First-principles data

compound; symmetry; functional; result
Rb2PtS2; No. 36; r²SCAN+rVV10; "a-axis electron effective mass 0.33 m0; electron m* (∥ c) 1.9 m0; conduction-band effective mass along b 9.2 m0"
AuAsTe; Pca21; r²SCAN+rVV10; "electron m* (∥ c) 0.22 m0; conduction-band effective mass along b 0.29 m0; a-axis electron effective mass 0.35 m0"
C16H8O3; P-1; r²SCAN+rVV10; "electron effective mass along a direction 4° from [1−10] 1.6 m0; electron effective mass along a direction 12° from [11−1] 17 m0; electron effective mass along a direction 14° from [111] 41 m0"
Ba3NiSb2O9; P63mc; r²SCAN+U; "in-plane (ab) electron effective mass 0.30 m0; electron m* (∥ c) 0.54 m0"
PrSiBO5; P31; r2SCAN; "in-plane (ab) electron effective mass 3.8 m0; electron m* (∥ c) 2.8 m0"
(C10H6)(C8H4N2); P-1; r²SCAN+rVV10; "electron effective mass along a direction 12° from [101] 3.4 m0; electron effective mass along a direction 12° from [110] 4.1 m0; electron effective mass along a direction 11° from [011] 49 m0"
Ba5Dy8Zn4O21; No. 87; r2SCAN; "in-plane (ab) electron effective mass 5.8 m0; electron m* (∥ c) 1.0 m0"
Li4GdBiO6; No. 5; r2SCAN; "electron effective mass along a direction 5° from [10−1] 0.86 m0; conduction-band effective mass normal to that direction 0.53 m0"
Co2Fe3P6TeO24; No. 1; r²SCAN+U; "electron effective mass along a direction 3° from [1−10] 2.0 m0; electron effective mass along a direction 22° from [11−1] 2.1 m0; electron effective mass along a direction 13° from [111] 2.4 m0"
BaSr2MnS4; No. 63; r²SCAN+rVV10; "a-axis electron effective mass 0.49 m0; conduction-band effective mass along b 0.78 m0; electron m* (∥ c) 1.2 m0"
Sr5Al2F16; Ccce; r2SCAN; "a-axis electron effective mass 0.56 m0; electron m* (∥ c) 0.58 m0; conduction-band effective mass along b 0.62 m0"
C10H8N2O2; No. 7; r²SCAN+rVV10; "me* at 6° from c 4.0 m0; conduction-band effective mass along b 7.4 m0; electron mass in a direction 6° away from the perpendicular to the b–c plane 33 m0"